DFT results

[r2SCAN meta-GGA] CuAl2AsSe2 [No. 119]: B0 = 73 GPa
[r2SCAN meta-GGA] K3V5O14 [P31m]: B0 = 44 GPa
[r2SCAN+rVV10] TlSn2Br5 [No. 140]: B0 = 19 GPa
[r2SCAN+rVV10] ordered Mg0.5Zn0.5Se [No. 115]: B0 = 58 GPa